tetragonal indium monotelluride, +0.8% uniaxial strain along [001] by BEEF-vdW => onset of strong absorption (10 per μm) 1.601 eV, reflectance at 589 nm 47.72 %, refractive index at 589 nm 4.768, extinction coefficient at 589 nm 1.793, refractive index at 193 nm 0.824, extinction coefficient at 193 nm 1.929
VIr2Co (space group Pmmn, #59) by r2SCAN (remark: doubtful: it includes the strain energy of another functional's geometry) => energy of formation -0.34 eV/atom
CaSnCl6 (space group R-3, #148), on the lattice of CaTiCl6 by LDA => elastic constant C33 69.42 GPa, elastic constant C44 24.32 GPa, Poisson's ratio (Hill average) 0.339, longitudinal speed of sound in a polycrystal 4.786 km/s, transverse speed of sound in a polycrystal 2.360 km/s, elastic Debye temperature 279.5 K
NaAg3HfTe4 (space group P-43m), +2.4% uniaxial strain along [001] by GLLB-SC => hole mass (harmonic mean over directions) 0.548 m_e
Cd5Hg3S8 (space group P3m1), P3m1 order with 25% unlike pairs by PET-OMat-S (machine-learned potential) => volume 26.5 Å³/atom
V2Sn2S7Se (space group P3m1, #156), at 1 GPa by v2-sregTM (remark: doubtful: the average over energy may be far from the value at the Fermi level itself, and can even change the other way) => density of states within about 0.4 eV of the Fermi level 0.403 states/eV per atom
RbAgSiCl6 (space group P312, #149) by HSE06 => volume 30.1 Å³/atom
SrMg3SiN4 (space group Cm) by PBEsol => bulk modulus 116 GPa